First-principles data

r2SCAN meta-GGA predicts that a neutral Cd interstitial in KAgCdS2 (space group P2/c) (30-atom cell) has a largest atomic shift in the host crystal of 1.140 Å.
DFT (PBEsol) gives a neutral O interstitial in FePd8 (space group I4/mmm) (27-atom cell) a largest atomic shift in the host crystal of 0.344 Å.